DFT-r2SCAN predicts that Ta4AlC3 (P63/mmc) has a degree of current spin polarization (negative when minority-spin dominated) of 0.00 %, a minimum plasma frequency over all directions of 3.19 eV, a plasma frequency maximized over polarization directions of 3.73 eV, a ρ × λ of 17.6 10⁻¹⁶ Ω m², a best-axis ρλ product of 16.0 10⁻¹⁶ Ω m² and a product of bulk resistivity and mean free path along the least favourable axis of 21.8 10⁻¹⁶ Ω m².
DFT-r2SCAN predicts that TcRu2 (Cmcm) has a degree of current spin polarization (negative when minority-spin dominated) of 0.00 %, a minimum plasma frequency over all directions of 6.73 eV, a plasma frequency maximized over polarization directions of 7.79 eV, a ρ × λ of 6.0 10⁻¹⁶ Ω m², a best-axis ρλ product of 5.0 10⁻¹⁶ Ω m² and a product of bulk resistivity and mean free path along the least favourable axis of 6.8 10⁻¹⁶ Ω m².
r2SCAN+D4 predicts that LaLuPt (P4/nmm) has a degree of current spin polarization (negative when minority-spin dominated) of 0.00 %, a √⟨v_F²⟩ of 4.19 10⁵ m/s, an intraband plasma frequency for a-axis polarisation of 3.56 eV, a b-axis plasma energy ħω_p of 3.56 eV, an unscreened plasma frequency along c of 5.12 eV and a minimum plasma frequency over all directions of 3.56 eV.
DFT-r2SCAN gives zirconium sulfide (Zr2S) (Pnnm) a degree of current spin polarization (negative when minority-spin dominated) of 0.00 %, a minimum plasma frequency over all directions of 1.59 eV, a plasma frequency maximized over polarization directions of 2.52 eV, a ρ × λ of 31.1 10⁻¹⁶ Ω m², a best-axis ρλ product of 20.4 10⁻¹⁶ Ω m² and a product of bulk resistivity and mean free path along the least favourable axis of 43.1 10⁻¹⁶ Ω m².
r2SCAN+rVV10 predicts that calcium gold germanide (CaAu3Ge) (P4/nmm) has a degree of current spin polarization (negative when minority-spin dominated) of 0.00 %, a √⟨v_F²⟩ of 6.12 10⁵ m/s, a minimum plasma frequency over all directions of 4.39 eV, a ρ × λ of 15.9 10⁻¹⁶ Ω m², a best-axis ρλ product of 13.1 10⁻¹⁶ Ω m² and a product of bulk resistivity and mean free path along the least favourable axis of 17.8 10⁻¹⁶ Ω m².
DFT-r2SCAN predicts that L12 ScIr3 (Pm-3m) has a degree of current spin polarization (negative when minority-spin dominated) of 0.00 %, a minimum plasma frequency over all directions of 6.28 eV, a plasma frequency maximized over polarization directions of 6.28 eV, a ρ × λ of 6.3 10⁻¹⁶ Ω m², a best-axis ρλ product of 6.3 10⁻¹⁶ Ω m² and a product of bulk resistivity and mean free path along the least favourable axis of 6.3 10⁻¹⁶ Ω m².
DFT-r2SCAN gives Rb2Au3In intermetallic (Pmma) a degree of current spin polarization (negative when minority-spin dominated) of 0.00 %, a minimum plasma frequency over all directions of 1.99 eV, a plasma frequency maximized over polarization directions of 2.05 eV, a ρ × λ of 84.9 10⁻¹⁶ Ω m², a best-axis ρλ product of 75.3 10⁻¹⁶ Ω m² and a product of bulk resistivity and mean free path along the least favourable axis of 94.7 10⁻¹⁶ Ω m².
r2SCAN+rVV10 predicts that palladium lead telluride (Pd3Pb2Te2) (Pmmn) has a degree of current spin polarization (negative when minority-spin dominated) of 0.00 %, a √⟨v_F²⟩ of 6.23 10⁵ m/s, a minimum plasma frequency over all directions of 2.78 eV, a ρ × λ of 33.2 10⁻¹⁶ Ω m², a best-axis ρλ product of 28.6 10⁻¹⁶ Ω m² and a product of bulk resistivity and mean free path along the least favourable axis of 45.3 10⁻¹⁶ Ω m².
DFT-r2SCAN gives tantalum cobalt germanide (Ta2Co3Ge) (P63/mmc) a degree of current spin polarization (negative when minority-spin dominated) of 0.00 %, a minimum plasma frequency over all directions of 1.99 eV, a plasma frequency maximized over polarization directions of 2.20 eV, a ρ × λ of 18.8 10⁻¹⁶ Ω m², a best-axis ρλ product of 18.1 10⁻¹⁶ Ω m² and a product of bulk resistivity and mean free path along the least favourable axis of 20.4 10⁻¹⁶ Ω m².
DFT-r2SCAN predicts that SrRh2Al10 intermetallic (Cmcm) has a degree of current spin polarization (negative when minority-spin dominated) of 0.00 %, a minimum plasma frequency over all directions of 2.61 eV, a plasma frequency maximized over polarization directions of 2.85 eV, a ρ × λ of 38.4 10⁻¹⁶ Ω m², a best-axis ρλ product of 37.3 10⁻¹⁶ Ω m² and a product of bulk resistivity and mean free path along the least favourable axis of 39.9 10⁻¹⁶ Ω m².
DFT-r2SCAN gives titanium nitride (Ti8N5) (P-4m2) a degree of current spin polarization (negative when minority-spin dominated) of 0.00 %, a minimum plasma frequency over all directions of 2.81 eV, a plasma frequency maximized over polarization directions of 2.87 eV, a ρ × λ of 20.2 10⁻¹⁶ Ω m², a best-axis ρλ product of 19.9 10⁻¹⁶ Ω m² and a product of bulk resistivity and mean free path along the least favourable axis of 20.7 10⁻¹⁶ Ω m².
r2SCAN+rVV10 predicts that MgPd2 (Pnma) has a degree of current spin polarization (negative when minority-spin dominated) of 0.00 %, a √⟨v_F²⟩ of 7.90 10⁵ m/s, a minimum plasma frequency over all directions of 3.73 eV, a ρ × λ of 18.3 10⁻¹⁶ Ω m², a best-axis ρλ product of 14.7 10⁻¹⁶ Ω m² and a product of bulk resistivity and mean free path along the least favourable axis of 29.6 10⁻¹⁶ Ω m².
DFT-r2SCAN gives Ti5Nb3 intermetallic (P4/mmm) a degree of current spin polarization (negative when minority-spin dominated) of 0.00 %, a minimum plasma frequency over all directions of 2.70 eV, a plasma frequency maximized over polarization directions of 3.42 eV, a ρ × λ of 12.7 10⁻¹⁶ Ω m², a best-axis ρλ product of 11.1 10⁻¹⁶ Ω m² and a product of bulk resistivity and mean free path along the least favourable axis of 18.0 10⁻¹⁶ Ω m².
r2SCAN+rVV10 predicts that Ba2Bi intermetallic (I4/mmm) has a degree of current spin polarization (negative when minority-spin dominated) of 0.00 %, a √⟨v_F²⟩ of 3.67 10⁵ m/s, a minimum plasma frequency over all directions of 0.52 eV, a ρ × λ of 54.6 10⁻¹⁶ Ω m², a best-axis ρλ product of 37.6 10⁻¹⁶ Ω m² and a product of bulk resistivity and mean free path along the least favourable axis of 553.4 10⁻¹⁶ Ω m².
r2SCAN+rVV10 gives As3Se4 (C2/m) a degree of current spin polarization (negative when minority-spin dominated) of 0.00 %, a √⟨v_F²⟩ of 6.08 10⁵ m/s, a minimum plasma frequency over all directions of 1.64 eV, a ρ × λ of 33.8 10⁻¹⁶ Ω m², a best-axis ρλ product of 20.7 10⁻¹⁶ Ω m² and a product of bulk resistivity and mean free path along the least favourable axis of 74.3 10⁻¹⁶ Ω m².
r2SCAN+rVV10 predicts that potassium barium zinc arsenide (KBaZn4As4) (P4/mmm) has a degree of current spin polarization (negative when minority-spin dominated) of 0.00 %, a √⟨v_F²⟩ of 4.24 10⁵ m/s, a minimum plasma frequency over all directions of 1.61 eV, a ρ × λ of 31.3 10⁻¹⁶ Ω m², a best-axis ρλ product of 24.0 10⁻¹⁶ Ω m² and a product of bulk resistivity and mean free path along the least favourable axis of 79.8 10⁻¹⁶ Ω m².